First-principles data

HSE06+D3 gives MgCuSrBaO2SeF (P4/nmm, no. 129) a heat of formation of -2.55 eV atom⁻¹.